{"compound": "thermal ALD of Rh on Rh(111) from Rh(hfac)(CO)2, then H2O", "system": "doses: 10 Pa for 2 s then 100 Pa for 10 s, with 5 s purges, hfac: hexafluoroacetylacetonate", "method": "a mean-field microkinetic model on optB88-vdW//rev-vdW-DF2 (worse than guessing on published processes)", "remark": "this model missed its lab check; the model has no sink for the precursor's carbon, so any that stays limits growth; self-limited growth, with solid C favoured", "net Rh growth per cycle (200 °C) [atoms/nm²]": 0.28}
{"compound": "monoclinic ZrO2", "system": "defect pair of a Ta dopant on a Zr site and a native O interstitial, charge 0, spin 1/2, about C1 symmetry, nucleus: Ta with 7 O at 1.94 to 2.31 Å, part of the defect, 3.73 Å from the atom with the most spin", "method": "HSE06", "remark": "this charge is never the stable one", "net spin on the atom (in its Voronoi cell) [electrons]": -0.001, "net d spin on the atom (in its PAW sphere) [electrons]": -0.001}